First-principles data

## monoclinic Pb5Sn2Se7 in C2/m, No. 12, iodine atom occupying a selenium lattice site (site 4 of 4), substitution level 1/14
PET-MAD-S 1.6 (machine-learned potential) results
energy of substitution: 0.31 eV

## NiAs-type BaO in P63/mmc, Ti substituting for Ba, 1 in 18
r²SCAN results
energy of substitution: 1.80 eV

## Zn7Se2Te5 in Cm, Cl substituting for Te (site 5 of 5), 1 in 15
PET-MAD-S 1.6 (machine-learned potential) results
energy of substitution: -0.09 eV

## Ti3MoRh2 in P-3m1, Ru substituting for Rh (next to 8 Ti), 1 in 12
r²SCAN results
energy of substitution: 0.21 eV

## trigonal NbS in P3m1, No. 156, aluminum atom occupying a niobium lattice site, substitution level 1/18
GGA-PBEsol results
energy of substitution: 1.66 eV

## orthorhombic CrCoP in Pnma, No. 62, tellurium atom occupying a phosphorus lattice site, substitution level 1/8
r²SCAN results
remark: doubtful: it includes the strain energy of another functional's geometry
energy of substitution: 2.83 eV

## 2H-NbSe2 in P63/mmc, No. 194, sulfur atom occupying a selenium lattice site, substitution level 1/16
revTPSS results
remark: doubtful: it includes the strain energy of another functional's geometry
energy of substitution: -0.25 eV

## rhombohedral MoRuCoAl9 in R3, No. 146, iron atom occupying a cobalt lattice site, substitution level 1/4
r2SCAN+rVV10 results
remark: doubtful: it includes the strain energy of another functional's geometry
energy of substitution: 0.09 eV

## Heusler MnRu2Sb, cobalt atom occupying a manganese lattice site, substitution level 1/8
GGA-PBEsol results
energy of substitution: 0.77 eV

## orthorhombic LaMnO3 in Pnma, No. 62, cadmium atom occupying a manganese lattice site, substitution level 1/8
BEEF-vdW results
remark: doubtful: it includes the strain energy of another functional's geometry
energy of substitution: 2.08 eV

## tetragonal MgLaCoAl2 in P4/mmm, No. 123, copper atom occupying a cobalt lattice site, substitution level 1/8
HSE results
energy of substitution: 0.69 eV

## trigonal Sc2C in P-3m1, No. 164, sodium atom occupying a scandium lattice site, substitution level 1/18
r2SCAN+SOC results
energy of substitution: 2.37 eV

## Mn4Ir7Ge6 in Im-3m, Fe substituting for Mn, 1 in 8
HSE results
remark: not the ground state; doubtful: it includes the strain energy of another functional's geometry
energy of substitution: 0.99 eV

## Ge3Se2Te in P3m1, P substituting for Se (site 2 of 2), 1 in 8
HSE results
remark: doubtful: it includes the strain energy of another functional's geometry
energy of substitution: 1.06 eV

## rhombohedral PdTe in R-3m, No. 166, arsenic atom occupying a tellurium lattice site, substitution level 1/14
HSE results
remark: doubtful: it includes the strain energy of another functional's geometry
energy of substitution: 0.51 eV

## tetragonal La2O in P4/mmm, No. 123, phosphorus atom occupying an oxygen lattice site, substitution level 1/8
r²SCAN results
energy of substitution: 3.41 eV

## monoclinic Sc2Se3 in C2/c, No. 15, yttrium atom occupying a scandium lattice site (site 1 of 2), substitution level 1/12
r²SCAN results
energy of substitution: -0.48 eV

## scheelite-type BaWO4 in I41/a, Er substituting for W, 1 in 4
GGA-PBEsol results
energy of substitution: 5.09 eV

## triclinic NbW2MoS8 in P1, No. 1, bismuth atom occupying a tungsten lattice site (site 1 of 2), substitution level 1/6
r2SCAN+D3(BJ) results
energy of substitution: 4.90 eV

## tetragonal ordered Ba0.75Ca0.25Mg in P4/mmm, No. 123, indium atom occupying a magnesium lattice site (9-fold site), substitution level 1/16
HSE results
energy of substitution: -0.93 eV

## monoclinic CaTiGe2O7 in C2, No. 5, phosphorus atom occupying an oxygen lattice site (site 2 of 4), substitution level 1/21
r²SCAN results
energy of substitution: 6.10 eV

## tetragonal TiCu3Zn4 in P4/mmm, No. 123, gold atom occupying a copper lattice site (site 2 of 3), substitution level 1/12
HSE results
remark: doubtful: it includes the strain energy of another functional's geometry
energy of substitution: -0.53 eV

## rhombohedral Pt3Se4Te2 in R3, No. 146, bromine atom occupying a tellurium lattice site (site 2 of 2), substitution level 1/8
rev-vdW-DF2 results
energy of substitution: 0.37 eV

## monoclinic Bi2Se3O10 in C2/c, No. 15, cadmium atom occupying a bismuth lattice site, substitution level 1/4
r²SCAN results
energy of substitution: 1.81 eV